First-principles data

According to r2SCAN+U+rVV10, MnUI6 (P-31m) has a me* (∥ ab) of 8.0 m_e and a me* along c of 6.8 m_e.
At the r2SCAN level, CaLaCu2 (Fm-3m) shows a Bader volume averaged over Ca sites of 14.6 Å³, a Bader volume averaged over La sites of 24.6 Å³ and a Bader volume averaged over Cu sites of 26.5 Å³.